amorphous Si3N4 with NH2 and NH surface densities of 4.3 and 4.3 nm⁻², etch step (*N)2SiF2 + HF(g) → (*N)SiF3 + *NH (HF breaking the Si-N back bond; once the site has reacted with 1 HF), Si site, starting coordination 2 F (1.59, 1.60 Å) + 2 N (1.72, 1.73 Å), rupture of the 1.72 Å bond, lateral cell area 1.16 nm² by r2SCAN+rVV10 (remark: one patch of a glass that a learned potential made; one site of one small amorphous model; the surface is metastable, as it has a lower form) => partial atomic charge (Hirshfeld) of the reacting Si in the transition structure 0.55 e, partial atomic charge (Hirshfeld) of the reacting F in the transition structure -0.27 e, partial atomic charge (Hirshfeld) of the reacting H in the transition structure 0.09 e